Compound & Symmetry & Functional & Result \\
\hline
La2C2Se & C2/c & GGA-PBEsol & bulk modulus B 77 GPa \\
In$_4$GeSe$_4$ & Pa$\bar{3}$, #205 & HSE06 hybrid DFT & net spin moment 0.00 μB per atom \\